## TiTaRe2 (Fm-3m), (110) surface
r2SCAN results
surface energy σ: 3.28 J m-2

## GaNbO4 (C2/m), (60-1) surface
r2SCAN results
surface energy σ: 0.97 J m-2

## orthorhombic AlBiO$_{3}$ (101) (Pcca, orthorhombic)
r2SCAN results
surface energy σ: 0.60 J m-2

## cubic HgMg$_{3}$Te$_{4}$ (110) (P$\bar{4}$3m, cubic)
r2SCAN results
surface energy σ: 0.32 J m-2

## tetragonal BeCu$_{2}$GeTe$_{4}$ (110) (I$\bar{4}$2m, tetragonal)
r²SCAN+rVV10 results
surface energy σ: 0.54 J m-2

## triclinic AsCu$_{8}$S$_{12}$Sn$_{3}$ (110) (P1, triclinic)
r2SCAN results
surface energy σ: 0.37 J m-2

## tetragonal Ga$_{11}$Ti$_{4}$Zn (001) (P4mm, tetragonal)
r2SCAN results
surface energy σ: 1.21 J m-2

## triclinic Ba$_{4}$N$_{4}$Zr (110) (P$\bar{1}$, triclinic)
r2SCAN results
surface energy σ: 0.59 J m-2

## orthorhombic AlCo$_{3}$Fe$_{2}$ (100) (Cmmm, orthorhombic)
r2SCAN results
surface energy σ: 2.60 J m-2

## orthorhombic AlKSb$_{4}$ (102) (Pnma, orthorhombic)
r²SCAN+rVV10 results
remark: perhaps lowered by a distortion
surface energy σ: 0.58 J m-2

## orthorhombic BiMg$_{2}$O$_{6}$P (201) (Cmcm, orthorhombic)
r²SCAN+rVV10 results
surface energy σ: 1.16 J m-2

## TlZnPO4 (P21), (100) surface
r2SCAN results
surface energy σ: 0.41 J m-2